Formula	Case	Functional	Voronoi spin population of the atom [electrons]
silicon-I	Se_Si, charge +1, spin 1/2, about Td symmetry, nucleus: Si with 4 Si at 2.34 to 2.36 Å, 2.34 Å from the atom with the most spin, mean of 12 alike	PBEsol on HSE06 geometries	0.009